Computed values

Task: estimate the DFT-r2SCAN result for rhombohedral Pd6 Se5 Te1 (R32) (remark: doubtful: it includes the strain energy of another functional's geometry).
Answer: ΔH_mix relative to PdSe (P63/mmc) and PdTe (P63/mmc) 7.795 meV/atom